Simulation summary

DD-RSH-CAM predicts that Nb substituting for In in InAl3As4 (P-43m, cubic) (alloy with ordered site occupancies) has a d_NN(Nb–As) at q = +2 of 2.49 Å, an off-center distance of the Nb dopant, charge state +2 of 0.03 Å, a d_NN(Nb–As) at q = +1 of 2.51 Å, an off-center distance of the Nb dopant, charge state +1 of 0.02 Å, a d_NN(Nb–As) at q = 0 of 2.55 Å and an off-center distance of the Nb dopant, charge state 0 of 0.01 Å.